1. Ta4Mo3Te14 (P-62c): r2SCAN+rVV10 volume 27.5 Å^3/atom
2. HfZrTiN3 (P3112): r2SCAN meta-GGA (remark: the magnetic order is undecided) magnetic moment per atom 0.00 μB per atom
3. CuAu (Pmma): r2SCAN meta-GGA formation enthalpy -0.05 eV per atom; vs experiment: CuAu (CuAu I, P4/mmm): formation enthalpy = -17.9 kJ/mol (298 K)
4. AlGeSe (P-3m1): HSE06 hybrid DFT computed direct gap Eg^dir 1.41 eV
5. BaLa2AlO4N (#140): HSE06 hybrid DFT computed energy band gap 2.59 eV
6. Rb4Ag33Cl2 (#147): r2SCAN+rVV10 magnetic moment per atom 0.00 μB per atom
7. MgPtGa (#216): r2SCAN meta-GGA shear modulus 23 GPa, E 65 GPa
8. alpha-ZrSi: r2SCAN meta-GGA shear modulus 99 GPa, E 243 GPa